Calculated properties

Within rev-vdW-DF2 on r2SCAN+rVV10 geometries, one N2 molecule in densified non-crystalline SiO2 (at one cell's bottleneck, in a ring of 8 Si and 8 O atoms, centred 1.95 Å from the nearest atom of the undisturbed glass, closest contact N to O 2.39 Å) (remark: not checked against measurements; the glass is a bond-switching model) is found to have a barrier to permeation (highest point of the easiest path through the glass, relative to the free gas) of 1.45 eV and a barrier to diffusion (highest point of the easiest path through the glass, relative to the lowest site) of 1.67 eV.